## Ge3SSeTe [Cm]
PBE results
average electron effective mass: 0.20 m_e

## PbCl₂ (lead chloride), 2D sheet
HSE03 results
electron affinity χ: 4.0 eV

## ZrS₂ (zirconium disulfide) [P4₂/nmc, tetragonal]
PBE+D3(BJ) results
cell volume per atom: 20 Å3/atom

## Hf2CN [R-3m], +1% biaxial strain in the (11-20) plane
PBEsol results
theoretical energy gap: 0.0 eV